- C6H5FN2 in P-1, at 4 GPa: EV93 (remark: doubtful) hole mass (harmonic mean over directions) 4.855 m_e
- Sr2AuAsO6 in C2/m, -1.5% biaxial strain in the (010) plane: GGA-PBEsol hole mass (harmonic mean over directions) 2.734 m_e, energy relative to the unstrained cell 4.183 meV/atom, mean in-plane stress, positive in tension -3.180 GPa
- C6H11AuCl2S3 in P212121: optB88-vdW hole mass (harmonic mean over directions) 5.169 m_e
- trigonal In₄Ga₂Se₅S in P3m1, at 4 gigapascals: GLLB-SC hole mass (harmonic mean over directions) 0.227 m_e